1. O8PbSi2Zr (space group Pmma), (100) surface, against: GaN: band alignment (HSE06, as a correction to r2SCAN+rVV10) HSE06 CBO vs. GaN -2.91 eV, Ev(GaN) − Ev at the HSE06 level 2.64 eV, barrier height min(Φe, Φh) from GaN at the HSE06 level -2.91 eV